ScIrTe (Pnma) by r²SCAN+rVV10 -> magnetic moment 0.00 μB/atom
UCrC2 (uranium chromium carbide) (#62) by DFT-r2SCAN -> magnetic moment 0.00 μB/atom
Ba4Bi3SnO12 (R-3) by r²SCAN+rVV10 -> magnetic moment 0.00 μB/atom
intermetallic Ca2Tc6Zn7 (#157) by DFT-r2SCAN -> magnetic moment 0.00 μB/atom
Ag8 F6 S1 (#148) by DFT-r2SCAN -> magnetic moment 0.00 μB/atom
Ac1 S1 Te2 (#63) by r²SCAN+rVV10 -> magnetic moment 0.00 μB/atom
As2 Cd2 Ga1 In1 S1 Se2 Zn1 (#8) by DFT-r2SCAN -> magnetic moment 0.00 μB/atom
Ta8WOsSb2 (tantalum tungsten osmium antimonide) (#25) by r²SCAN+rVV10 -> magnetic moment 0.00 μB/atom